First-principles data

Ni (space group Fm-3m) by GGA-PBEsol → bulk modulus K 232 GPa [expt.: bulk modulus 186 GPa (isothermal)]
hafnium arsenide (HfAs) (space group #225) by GGA-PBE → bulk modulus K 127 GPa
L12 AuAg3 (space group #221) by EAM (force field) → bulk modulus K 113 GPa
Ga3Al2InN3P3 (space group #157) by PET-MAD-S 1.6 (machine-learned potential) → bulk modulus K 116 GPa